Calculated properties

With r2SCAN+SOC, we obtain for Ba2MgAu (P4/mmm) a cell volume per atom of 36 Å3/atom.

Calculations on Mg2ScPt3 (P4/mmm) with SG4 yield an electronic DOS in a window of about ±0.2 eV centered on the Fermi energy of 0.301 states/eV per atom, a second-order elastic constant C11 of 153.9 GPa, a second-order elastic constant C12 of 155.6 GPa, a second-order elastic constant C13 of 100.3 GPa, a second-order elastic constant C33 of 253.4 GPa and a second-order elastic constant C44 of 68.62 GPa.

Calculations on Ba2As (I4/mmm) (-1.5% equibiaxial strain in (100)) with MS-B86bl yield an electronic DOS in a window of about ±0.2 eV centered on the Fermi energy of 0.547 states/eV per atom.

With PET-MAD-S 1.6 (machine-learned potential), we obtain for Zr2ZnAl3 (R-3m) an enthalpy of formation of -0.6 eV atom⁻¹.

Calculations on WPt5 (P-62m) (+2% uniaxial strain along [1-100]) with optB88-vdW yield a cell volume per atom of 16 Å3/atom.

With DFT-PBEsol, we obtain for Ti6ZnGa (Pm-3) (remark: without LO-TO splitting) a highest optical phonon frequency at Γ of 331 cm-1.

Calculations on CsAgSi2 (P4_2/mmc) with DFT-r2SCAN yield a maximum zone-centre vibrational frequency of the computational cell of 710.2 cm-1.

Calculations on InGa5Te3Se3 (Cm) (uniaxial strain ∥ [010]: +2%) with PET-OMAD-S+D3(BJ) (machine-learned potential) yield a cell volume per atom of 26 Å3/atom.

Calculations on CsPbBr3 (R-3c) with DFT-HSE06 yield a calculated minimum direct energy gap of 2.663 eV.

Calculations on Hf2V3Co (R-3m) (+2% [11-20] uniaxial strain, lateral dimensions fixed) with optPBE-vdW yield an electronic DOS in a window of about ±0.2 eV centered on the Fermi energy of 0.862 states/eV per atom, a strain energy of 4.214 meV per atom and a uniaxial tensile stress (negative in compression) of 4.417 GPa.

With HISS, we obtain for ZrMo4VN6 (R3) (constrained to the ZrNb4VN6 lattice) a calculated band gap of 0.0 eV.

Calculations on MgMnNi2C (P4/mmm) with DFT-PBEsol (remark: not the ground state) yield a second-order elastic constant C13 of 82.86 GPa, a second-order elastic constant C33 of 440.0 GPa, a second-order elastic constant C44 of 81.86 GPa, a largest local spin magnetic moment μ_spin of 1.473 μ_B, a polycrystalline Poisson's ratio ν (Hill average) of 0.283 and an aggregate compressional wave velocity VP of 7.007 km/s.

Calculations on Au3AsTe4 (I-42m) (under biaxial strain of +2.25% in the (001) plane, other dimensions fixed) with DFT-HSE06 yield an electronic DOS in a window of about ±0.2 eV centered on the Fermi energy of 0.251 states/eV per atom, a strain energy of 10.93 meV per atom and an average in-plane stress (tensile positive) of 2.417 GPa.

Calculations on Rb2MnCl4Br2 (I4/mmm) with DFT-PBEsol yield an enthalpy of formation of -1.4 eV atom⁻¹.

Calculations on AcCuSeO6 (P312) with DFT-r2SCAN yield a lowest zone-center optical phonon frequency (negative if imaginary) of 103.1 cm-1.

Calculations on FrRbK2OI2 (I4mm) with DFT-PBEsol yield a static εr of 7.

Calculations on CsPb2F5 (I4/mmm) (+1.6% uniaxial strain along [100]) with PET-MAD-S 1.6+D3(BJ) (machine-learned potential) yield a strain energy of 1.028 meV per atom and a uniaxial tensile stress (negative in compression) of 1.100 GPa.

Calculations on LiAgAl2Se3Te (P1) with AM05 yield a calculated band gap of 1.9 eV.

Calculations on ScTiPtGa (P4mm) with MACE-MPA-0 (machine-learned potential) yield an enthalpy of formation of -0.7 eV atom⁻¹.

With DFT-r2SCAN, we obtain for SnVAsO6 (P312) (remark: not the ground state) a cell volume per atom of 10 Å3/atom.

With DFT-PBEsol, we obtain for V2B3 (Cmcm) (uniaxial strain ∥ [100]: +2%) a calculated band gap of 0.0 eV.

Calculations on Mg4SeO3 (Pm-3m) with DFT-PBEsol yield an average electron effective mass of 0.26 m_e.

Calculations on MgInAlO4 (R3m) with DFT (LDA) yield an average electron effective mass of 0.31 m_e.

Calculations on CdZnSeTe (I2_12_12_1) (at 6 GPa) with DFT-HSE06 yield a cell volume per atom of 26 Å3/atom.

With SCAN+rVV10, we obtain for Ni3In2Ge (P6/mmm) an electronic DOS in a window of about ±0.2 eV centered on the Fermi energy of 0.524 states/eV per atom.

With BEEF-vdW, we obtain for PtNiGe (P4/nmm) an enthalpy of formation of -0.4 eV atom⁻¹.

With HISS, we obtain for Ta2NbPt3Al6 (Cmmm) a cell volume per atom of 15 Å3/atom.

Calculations on Rb2TaNbO6 (Imm2) (on the lattice of K2TaNbO6) with DFT-PBEsol (remark: without LO-TO splitting) yield a highest optical phonon frequency at Γ of 896 cm-1.

With HISS+SOC, we obtain for CsH2N (P1) a calculated band gap of 3.7 eV.

With DFT-PBEsol, we obtain for MgHgSe2 (P-4m2) (+2.4% biaxial strain in the (001) plane) a cell volume per atom of 28 Å3/atom.

With DFT-HSE06, we obtain for Ba4SiGeS4Se4 (Pm) (+1.5% [010] uniaxial strain, lateral dimensions fixed) a calculated band gap of 3.2 eV.

Calculations on Mn2SiMoC4 (P3m1) with PET-OMat-S (machine-learned potential) yield an enthalpy of formation of 0.3 eV atom⁻¹.